First-principles data

r2SCAN+rVV10 gives the reaction O-H* + O-Al(OiPr)2* → (O)2Al(OiPr)* + iPrOH (later ligand exchange; following O-H* + Al(OiPr)3 → O-Al(OiPr)2* + iPrOH; the grafted Al is bonded to one O and one OH of the surface) on OH-covered a-SiO$_{2}$ with 4.1 OH sites per nm² (1.45 nm² surface cell) (remark: one patch of a glass that a learned potential made) a highest occupied orbital energy E$_{HOMO}$ of the unreacted slab (vacuum level at zero) of -6.46 eV, a lowest unoccupied eigenvalue of the slab prior to the step (E$_{vac}$ = 0) of -1.66 eV and a μ$_{z}$(TS) − μ$_{z}$(initial surface) per cell with z pointing out of the surface of 0.16 e Å.